According to r²SCAN+rVV10, Sm3TiSb5 (space group P6_3/mcm, hexagonal) has a shear elastic modulus of 37 GPa and an elastic modulus of 95 GPa.

At the r²SCAN level, CaPbO3 (space group Pnma, orthorhombic) shows a shear elastic modulus of 58 GPa and an elastic modulus of 151 GPa.